DFT results

| Formula | Symmetry | Case | observed | Method | Result |
|---|---|---|---|---|---|
| Mg$_{3}$P$_{2}$ (magnesium phosphide) | P4$_{2}$/nmc | - | Mg3P2 (Ia-3): band gap 1.6 eV (approximate value) | HSE06 | theoretical lowest direct bandgap 2.11 eV |
| YSc$_{3}$Zr$_{10}$O$_{26}$ | P$\bar{1}$ | - | - | r²SCAN+rVV10 | bulk modulus B$_{0}$ 220 GPa |
| Ba$_{3}$PtZrSe$_{2}$S$_{4}$ | P2$_{1}$/c | - | - | r²SCAN | modulus of elasticity in shear 23 GPa; Young's modulus E 57 GPa |
| Ba2Zr2SeS5 | Pmc21 | - | - | r²SCAN+rVV10 | magnetization M 0.00 μB/atom |
| LiPb$_{3}$SiSe$_{4}$Br$_{3}$ | P6$_{3}$ | As$_{Se}$ | - | r²SCAN | RT width of the acceptor PL band 0.35 eV |
| NaNb$_{3}$N$_{4}$ | P$\bar{3}$m1 | - | - | r²SCAN | magnetization M 0.00 μB/atom |
| Ni15Zn12Al2As2 | P2/m | - | - | r²SCAN | modulus of elasticity in shear 43 GPa; Young's modulus E 118 GPa |
| CsK2SnBS5 | P-1 | (10-1) surface | - | r²SCAN+rVV10 | adsorption energy of H$_{2}$O calculated with this run's functional -0.68 eV |
| Ti8O15 | Cmm2 | - | - | r²SCAN | bulk modulus B$_{0}$ 162 GPa |
| Zn4PS2Cl | I-42m | - | - | HSE06 | theoretical lowest direct bandgap 2.99 eV; theoretical density 3.86 g/cm3; E$_{hull}$ (compound itself excluded from the hull) 21 meV/atom |
| TlReO4 | I41/amd | - | - | r²SCAN | ΔE$_{f}$ -1.63 eV/atom |
| K$_{4}$W$_{3}$Mo$_{3}$O$_{20}$ | P2$_{1}$ | - | - | r²SCAN+U+rVV10 | cell volume per atom 14.5 Å3/atom |
| Li$_{2}$Mo$_{2}$O$_{7}$ (lithium dimolybdate) | Cmc2$_{1}$ | - | - | r²SCAN+rVV10 | magnetization M 0.00 μB/atom |
| In2Ga3Sb3As2 | Imm2 | - | - | G0W0 with spin-orbit coupling | theoretical bandgap 0.33 eV |
| (211)-oriented Zn$_{2}$AsCl surface | I$\bar{4}$2d | - | - | r²SCAN+rVV10 | surface energy 0.52 J m⁻² |
| Bi2Ge2S7 | P1 | - | - | r²SCAN+rVV10 | bulk modulus B$_{0}$ 17 GPa |
| Ru5Rh7 | P3m1 | - | - | r²SCAN | modulus of elasticity in shear 173 GPa; Young's modulus E 435 GPa |
| Ta$_{2}$NbC$_{3}$ | Cmcm | H$_{i}$ | - | r²SCAN | H binding energy (one added atom) -0.89 eV; V(host + one H atom) − V(host) 2.1 Å^3; change in total magnetization of the cell upon insertion of one H atom 0.00 Bohr magnetons |
| NaCu$_{2}$Sn | P$\bar{3}$m1 | - | - | r²SCAN+rVV10 | theoretical density 5.60 g/cm3; E$_{hull}$ (compound itself excluded from the hull) 112 meV/atom; cohesive energy of the solid 3.24 eV/atom; density of states at the Fermi level 0.19 per eV per atom |
| (11$\bar{2}$2)-oriented CaY$_{3}$CuAu$_{3}$GaSi$_{3}$ surface | P6$_{3}$/mmc | - | - | r²SCAN | surface energy 1.21 J m⁻² |
| Rb2NaPO4 | P213 | - | - | r²SCAN | theoretical density 3.56 g/cm3; E$_{hull}$ (compound itself excluded from the hull) 22 meV/atom; cohesive energy of the solid 4.50 eV/atom |
| β-Mn-type Mo$_{3}$Re$_{2}$C | - | - | - | PBEsol | bulk modulus B$_{0}$ 334 GPa |
| NbPtAl | Cmcm | - | - | r²SCAN | theoretical density 11.10 g/cm3; E$_{hull}$ (compound itself excluded from the hull) 38 meV/atom; cohesive energy of the solid 6.01 eV/atom; density of states at the Fermi level 0.54 per eV per atom |
| (01$\bar{1}$8)-oriented CsLa$_{3}$P$_{2}$Se$_{2}$ surface | R$\bar{3}$m | - | - | r²SCAN | surface energy 0.46 J m⁻² |